1. SrPd₅ in P6/mmm, No. 191: isotropic Eliashberg theory in r2SCAN superconducting temperature by isotropic Eliashberg theory in r2SCAN, with any correction for spin-orbit coupling 0.1 K
2. Hf3Ta2B6 in Cmmm, spin-orbit: if heavy: Eliashberg theory (on r2SCAN's linear response, with PBEsol's spin-orbit correction) superconducting temperature by isotropic Eliashberg theory in r2SCAN, with any correction for spin-orbit coupling 0.0 K, superconducting temperature by anisotropic Eliashberg theory in r2SCAN, with any correction for spin-orbit coupling 0.0 K, electron-phonon coupling λ 0.25, logarithmic mean energy of the phonons that couple 30.7 meV, Sommerfeld coefficient γ in r2SCAN, with any correction for spin-orbit coupling 7.22 mJ/(mol K²), product of λ and the phonons' mean square energy in r2SCAN, with any correction for spin-orbit coupling 528 meV²
3. LaPd₂Ga₃ in P6/mmm, No. 191: isotropic Eliashberg theory in r2SCAN superconducting temperature by isotropic Eliashberg theory in r2SCAN, with any correction for spin-orbit coupling 1.2 K
4. Zr₃AlN in Cmcm, No. 63: isotropic Eliashberg theory in r2SCAN superconducting temperature by isotropic Eliashberg theory in r2SCAN, with any correction for spin-orbit coupling 0.3 K
5. Rh in Fm-3m, spin-orbit: if heavy: isotropic Eliashberg theory in r2SCAN superconducting temperature by isotropic Eliashberg theory in r2SCAN, with any correction for spin-orbit coupling 0.5 K
6. LaPd in Cmcm, No. 63: isotropic Eliashberg theory in r2SCAN superconducting temperature by isotropic Eliashberg theory in r2SCAN, with any correction for spin-orbit coupling 0.3 K
7. SrCu₃Si₂ in C2/m, No. 12: isotropic Eliashberg theory in r2SCAN superconducting temperature by isotropic Eliashberg theory in r2SCAN, with any correction for spin-orbit coupling 0.8 K
8. AgAl₈ in P3̄m1, No. 164, spin-orbit: if heavy: isotropic Eliashberg theory in r2SCAN superconducting temperature by isotropic Eliashberg theory in r2SCAN, with any correction for spin-orbit coupling 0.0 K
9. Sm₂MgCu₂ in P4/mbm, No. 127: isotropic Eliashberg theory in r2SCAN superconducting temperature by isotropic Eliashberg theory in r2SCAN, with any correction for spin-orbit coupling 1.6 K
10. Ni₂Si in I4/mmm, No. 139: isotropic Eliashberg theory in r2SCAN superconducting temperature by isotropic Eliashberg theory in r2SCAN, with any correction for spin-orbit coupling 0.0 K
11. CaAg₁₀Zn₂ in Fmmm, No. 69: isotropic Eliashberg theory in r2SCAN superconducting temperature by isotropic Eliashberg theory in r2SCAN, with any correction for spin-orbit coupling 0.0 K
12. CaNiIn₄ in Cmcm, No. 63: isotropic Eliashberg theory in r2SCAN superconducting temperature by isotropic Eliashberg theory in r2SCAN, with any correction for spin-orbit coupling 0.0 K
13. Mo₃B₂ in P4/mbm, No. 127: isotropic Eliashberg theory in r2SCAN superconducting temperature by isotropic Eliashberg theory in r2SCAN, with any correction for spin-orbit coupling 6.5 K
14. Ti₃AlO in Cmcm, No. 63: isotropic Eliashberg theory in r2SCAN superconducting temperature by isotropic Eliashberg theory in r2SCAN, with any correction for spin-orbit coupling 0.4 K
15. V₃W₅ in R3̄m, No. 166, spin-orbit: if heavy: Eliashberg theory (on r2SCAN's linear response, with PBEsol's spin-orbit correction) superconducting temperature by isotropic Eliashberg theory in r2SCAN, with any correction for spin-orbit coupling 0.0 K, superconducting temperature by anisotropic Eliashberg theory in r2SCAN, with any correction for spin-orbit coupling 0.0 K, electron-phonon coupling λ 0.21, logarithmic mean energy of the phonons that couple 21.0 meV, Sommerfeld coefficient γ in r2SCAN, with any correction for spin-orbit coupling 11.26 mJ/(mol K²), product of λ and the phonons' mean square energy in r2SCAN, with any correction for spin-orbit coupling 139 meV²
16. Er₃Ni₂Ga₄ in P6̄, No. 174: isotropic Eliashberg theory in r2SCAN superconducting temperature by isotropic Eliashberg theory in r2SCAN, with any correction for spin-orbit coupling 0.2 K